First-principles data

With r²SCAN+rVV10, we obtain for polar orthorhombic (Pca21) HfO2 with Sc on 6.25% of the cation sites and V on 6.25% of the cation sites (stress-free, one quasi-random Hf28Sc2V2O64 cell) a ⟨Z*⟩ of Sc of 4.10 e, a ⟨Z*⟩ of Hf of 5.25 e, a ⟨Z*⟩ of V of 5.76 e and a ⟨Z*⟩ of O of -2.60 e.